Compound & Space group & Case & Theory & Remark & Surface energy [J m-2] \\
\hline
orthorhombic Ni2Ru & Immm & (110) face & DFT (r2SCAN) & - & 2.2 \\
orthorhombic BaTe2O6 & Cmcm & (010) face & DFT (r2SCAN) & - & 0.7 \\
orthorhombic Co5Al6 & Immm & (100) face & DFT (r2SCAN) & - & 2.2 \\
monoclinic Zr4Cu2In5 & P2/m & (10-1) face & DFT (r2SCAN) & - & 1.2 \\
orthorhombic Mn3FeGe2 & Ibam & (011) face & DFT (r2SCAN) & - & 1.2 \\
hexagonal HfRuGa & P-62m & (20-21) face & DFT (PBEsol) & - & 2.3 \\
monoclinic Cu2CdGeTe3S & Cm & (10-1) face & DFT (r2SCAN) & may be polar & 0.4 \\
MgHgSnSiP4 & I-4 & (114) surface & DFT (r2SCAN) & - & 0.8 \\